Computed values

| compound | system | method | remark | energy of the heaped or upright form less the flat-lying form [eV] |
|---|---|---|---|---|
| cluster of 3 platinum atoms on hydroxylated monoclinic HfO2(-111) with terminal and bridging OH densities of 2.3 and 2.3 per nm² | unreacted with the surface | PBEsol | the same calculation in r2SCAN+rVV10 missed its lab check | -0.12 |
| 6-atom Re cluster on bare C54 TiSi2, (001) face | unreacted with the surface | RPBE | the same calculation in r2SCAN+rVV10 missed its lab check; rests on an intact structure that is metastable against reacting with the surface; the thin slab distorts; the surface is metastable, as it has a lower form | -0.30 |
| Rh_6 supported on adsorbate-free hexagonal-phase La2O3(0001) | unreacted with the surface | HSE06+D3(BJ)//r²SCAN+rVV10 | the same calculation in r2SCAN+rVV10 missed its lab check | -0.85 |
| 5-atom Zn cluster adsorbed on H-passivated Si(100)-2×1, one H bonded to every dimer atom | unreacted with the surface | r²SCAN+rVV10 | this method missed its lab check | -0.17 |
| a 5-atom Ag cluster on W(110), with half a layer of O in threefold hollows (2×1) | unreacted with the surface | PBEsol | the same calculation in r2SCAN+rVV10 missed its lab check; a larger cell may hold a lower, longer shape; the flat form isn't level | -0.25 |
| Pt_3 cluster on the clean RuAl(110) surface | unreacted with the surface | r²SCAN+rVV10 | this method missed its lab check; the slab's magnetism may be an artefact | 1.99 |
| Re_3 cluster on the clean AlN(10-10) surface | unreacted with the surface | r²SCAN+rVV10 | this method missed its lab check | 0.58 |
| supported Fe cluster (6 atoms) on clean TiO2(110) in the rutile structure | unreacted with the surface | PBEsol | the same calculation in r2SCAN+rVV10 missed its lab check; depends on the slab's thickness; the flat form isn't level | -0.33 |
| monolayer MoSe2 with an adsorbed Zn_5 cluster | unreacted with the surface | r²SCAN+rVV10 | this method missed its lab check; a larger cell may hold a lower, longer shape | 0.09 |
| Pd_4 cluster adsorbed on Rh(111) | unreacted with the surface | PBEsol | the same calculation in r2SCAN+rVV10 missed its lab check; a larger cell may hold a lower, longer shape | 1.33 |
| Sb_6 cluster on the clean GaAs(110) surface | unreacted with the surface | r²SCAN+rVV10 | this method missed its lab check | -0.50 |
| a 5-atom Mg cluster on Ru(0001) | unreacted with the surface | RPBE | the same calculation in r2SCAN+rVV10 missed its lab check | 0.79 |